First-principles data

We ran HSE06 on Mo3Rh (P63/mmc) (on the lattice of Ru3Rh) and found that its mean density of states in a window of roughly ±0.2 eV centred on EF is 0.964 states/eV per atom.